Computed values

S diffusion along the Σ17 (410)[001] symmetric tilt grain boundary in fcc Cu | r2SCAN (remark: this method missed its lab check; may depend on the cell's width) | activation energy difference relative to bulk diffusion, along the easiest direction -0.86 eV | ΔQ + E_seg for the direction of lowest activation energy, with ΔQ = Q_gb − Q_bulk -1.90 eV